Q: What does r2SCAN+rVV10 with HSE06 band edges give for the rhombohedral RbSmSe2(10-11)/tetragonal Ba2SnO4(001) interface (remark: 4f levels left out)?
A: The valence-band edge of RbSmSe2 above that of Ba2SnO4 is 0.0235 eV and the conduction-band edge of RbSmSe2 above that of Ba2SnO4 is -1.89 eV.

Task: estimate the r2SCAN+rVV10 result for a cubic LaTe(100)/tetragonal PbClF(001) junction (remark: this method failed a lab check: work of separation).
Answer: ideal work of separation 0.438 J m-2